Calculated properties

When orthorhombic B1 S1 Ta1 (Cmcm, no. 63) is calculated with r2SCAN+rVV10, the formation energy from the elements is -0.64 eV per atom.
We ran r2SCAN+rVV10 on TiRuAs (P31m) and found that its formation energy from the elements is -0.79 eV per atom.
We ran r2SCAN+rVV10 on orthorhombic As4 Ba2 Be1 Li2 (Ibam, no. 72) and found that its formation energy from the elements is -0.90 eV per atom.
We ran r²SCAN on monoclinic Ba2 Be1 F6 (C2/c, no. 15) and found that its formation energy from the elements is -4.00 eV per atom.